Task: estimate the PET-OMat-S (machine-learned potential) result for MoCrMg2O8 in Amm2 (-0.75% uniaxial strain along [100]).
Answer: mean atomic volume 13 Å³/atom